Within r²SCAN, Rb2Al2Si3O10 in Fdd2, #43 is found to have a largest Pockels coefficient of 1.60 pm/V, a largest n3r of 5.74 pm/V and a largest n3r over the permittivity along the field of 0.80 pm/V.
ordered In0.25Ga0.75N in P3m1, #156 was studied in r²SCAN, where its largest Pockels coefficient equals 1.39 pm/V, its largest n3r equals 20.9 pm/V and its largest n3r over the permittivity along the field equals 1.92 pm/V.
BaAlGeH in P3m1, #156 was studied in r²SCAN, where its largest Pockels coefficient equals 7.37 pm/V, its largest n3r equals 245 pm/V and its largest n3r over the permittivity along the field equals 13.8 pm/V.
RbMgBO3 in P213, #198 was studied in r²SCAN, where its largest Pockels coefficient equals 0.17 pm/V, its largest n3r equals 0.68 pm/V, its largest n3r over the permittivity along the field equals 0.12 pm/V and its refractive index equals 1.571.
Within r²SCAN, Ga2GeSe in I-42d, #122 is found to have a largest Pockels coefficient of 4.84 pm/V, a largest n3r of 208 pm/V and a largest n3r over the permittivity along the field of 13.0 pm/V.
Within r²SCAN, CaAgRhF6 in P42nm, #102 is found to have a largest Pockels coefficient of 6.40 pm/V, a largest n3r of 31.1 pm/V and a largest n3r over the permittivity along the field of 5.27 pm/V.
Within r²SCAN, K3LiP2O7 in C2221, #20 is found to have a largest Pockels coefficient of 0.28 pm/V, a largest n3r of 0.99 pm/V and a largest n3r over the permittivity along the field of 0.17 pm/V.
Within r²SCAN, ordered Hg0.5Zn0.5S in Pmn21, #31 is found to have a largest Pockels coefficient of 7.63 pm/V, a largest n3r of 132 pm/V and a largest n3r over the permittivity along the field of 9.66 pm/V.
Within r²SCAN, sodium cyanate in R3m, #160 is found to have a largest Pockels coefficient of 0.71 pm/V, a largest n3r of 3.03 pm/V and a largest n3r over the permittivity along the field of 0.58 pm/V.
Within r²SCAN, Bi2MgTiO6 in P1 is found to have a largest Pockels coefficient of 22.1 pm/V, a largest n3r of 257 pm/V and a largest n3r over the permittivity along the field of 8.46 pm/V.
Cu3VTe2Se2 in Cmm2, #35 was studied in r²SCAN, where its largest Pockels coefficient equals 1.01 pm/V, its largest n3r equals 27.6 pm/V and its largest n3r over the permittivity along the field equals 2.76 pm/V.
Tl2HgSiSe4 in I-42m, #121 was studied in r2SCAN and r2SCAN+rVV10, where its largest Pockels coefficient equals 3.69 pm/V, its largest n3r equals 96.1 pm/V and its largest n3r over the permittivity along the field equals 4.01 pm/V.
Within r2SCAN and r2SCAN+rVV10, CdZnTeSe in I212121 is found to have a largest Pockels coefficient of 4.18 pm/V, a largest n3r of 80.7 pm/V and a largest n3r over the permittivity along the field of 7.80 pm/V.
Within r²SCAN, Ag2GeSeS2 in Cmc21, #36 is found to have a largest Pockels coefficient of 5.51 pm/V, a largest n3r of 141 pm/V and a largest n3r over the permittivity along the field of 12.2 pm/V.
CdAlSbTe in R3m was studied in r2SCAN and r2SCAN+rVV10, where its largest Pockels coefficient equals 3.84 pm/V, its largest n3r equals 104 pm/V and its largest n3r over the permittivity along the field equals 9.22 pm/V.
Within r²SCAN, Ag3SiF7 in Cm, #8 is found to have a largest Pockels coefficient of 4.24 pm/V, a largest n3r of 21.8 pm/V and a largest n3r over the permittivity along the field of 1.94 pm/V.
Within r²SCAN, Al2SiSe in I-42d is found to have a largest Pockels coefficient of 2.21 pm/V, a largest n3r of 58.7 pm/V and a largest n3r over the permittivity along the field of 4.97 pm/V.
CsAs4F13 in I-4, #82 was studied in r²SCAN, where its largest Pockels coefficient equals 17.9 pm/V, its largest n3r equals 60.4 pm/V and its largest n3r over the permittivity along the field equals 4.71 pm/V.
Within r²SCAN, Ca3In2O6 in Pmc21, #26 is found to have a largest Pockels coefficient of 2.55 pm/V, a largest n3r of 19.2 pm/V and a largest n3r over the permittivity along the field of 1.01 pm/V.
Within r²SCAN, GeSi3O8 in P3221 is found to have a largest Pockels coefficient of 0.50 pm/V, a largest n3r of 1.96 pm/V and a largest n3r over the permittivity along the field of 0.41 pm/V.
lithium tellurate in P4122, #91 was studied in r²SCAN, where its largest Pockels coefficient equals 0.04 pm/V, its largest n3r equals 0.22 pm/V and its largest n3r over the permittivity along the field equals 0.03 pm/V.
ordered In0.75Al0.25P in P-43m, #215 was studied in r²SCAN, where its largest Pockels coefficient equals 2.15 pm/V, its largest n3r equals 57.4 pm/V, its largest n3r over the permittivity along the field equals 4.91 pm/V and its refractive index equals 2.987.
Within r²SCAN, potassium tetraperoxoniobate(V) in I-42m, #121 is found to have a largest Pockels coefficient of 3.13 pm/V, a largest n3r of 13.6 pm/V and a largest n3r over the permittivity along the field of 0.78 pm/V.
Within r²SCAN, IrSbTe in P213, #198 is found to have a largest Pockels coefficient of 0.50 pm/V, a largest n3r of 37.5 pm/V, a largest n3r over the permittivity along the field of 1.61 pm/V and a refractive index of 4.221.